DFT results

With MACE-MPA-0 (machine-learned potential), we obtain for Nb₃Hf₂Ta₃C₈ (P2/m, no. 10) a minimum optical phonon frequency ω_min at the Γ point (imaginary modes negative) of 89.50 1/cm.
With PET-OMat-S (machine-learned potential), we obtain for Pb₃Ag₂Zn₂P₄ (P-3m1, no. 164) a minimum optical phonon frequency ω_min at the Γ point (imaginary modes negative) of 17.96 1/cm.
With HSE, we obtain for α-niobium dioxide (at p = 6 GPa) a minimum optical phonon frequency ω_min at the Γ point (imaginary modes negative) of 70.87 1/cm.
Calculations on rubidium germanium chloride (Cmcm, no. 63) with PET-MAD-S 1.6 (machine-learned potential) yield a minimum optical phonon frequency ω_min at the Γ point (imaginary modes negative) of -147.9 1/cm.
With SevenNet-l3i5 (machine-learned potential), we obtain for LaIrSbO₆ (P312, no. 149) a minimum optical phonon frequency ω_min at the Γ point (imaginary modes negative) of 100.6 1/cm.
With PET-OMat-S (machine-learned potential), we obtain for MoRuCo₄ (F-43m, no. 216) a minimum optical phonon frequency ω_min at the Γ point (imaginary modes negative) of 75.55 1/cm.
With MACE-MPA-0 (machine-learned potential), we obtain for Au₄Cu (I4/mmm, no. 139) a minimum optical phonon frequency ω_min at the Γ point (imaginary modes negative) of 43.70 1/cm.
Calculations on CmPt2 (Fd-3m) with r²SCAN yield a minimum optical phonon frequency ω_min at the Γ point (imaginary modes negative) of 42.06 1/cm.